HfIn in R-3m, rhombohedral by r2SCAN, with independent particles => k (film, λ = 365 nm) 3.21, index of refraction of the film at 365 nm 1.99